First-principles data

crystal  system  functional  remark  lower bound on log₁₀(r_W,ox/r_HfO2) for oxidized W at 150 °C  lower bound on log₁₀(r_W,ox/r_HfO2) for oxidized W at 250 °C  lower bound on log₁₀(r_W,ox/r_HfO2) for oxidized W at 350 °C  upper bound of the log10 uptake-rate ratio of oxidised W to HfO2 at 150 °C  upper bound of the log10 uptake-rate ratio of oxidised W to HfO2 at 250 °C  upper bound of the log10 uptake-rate ratio of oxidised W to HfO2 at 350 °C
amorphous WO3 with 4.1 OH per nm² (a model of tungsten's native oxide) versus amorphous HfO2 with 6.7 OH per nm²  initial uptake of tetrakis(dimethylamido)hafnium after the inhibitor bis(dimethylamino)dimethylsilane (100 Pa; a full layer wherever it stays), precursor at 10 Pa  transition-state theory on rev-vdW-DF2//r²SCAN+rVV10 (no better than guessing on published processes)  this method missed its lab check on sticking probabilities; first steps on ideal surfaces, not a film's selectivity; one patch of a glass that a learned potential made; the limits are for a further step that takes 1 s or no time; this approach missed its lab check on selectivity; uptake on HfO2 is rough; uptake on oxidised W is rough  -8.6  -6.6  -5.3  -1.0  -0.4  0.0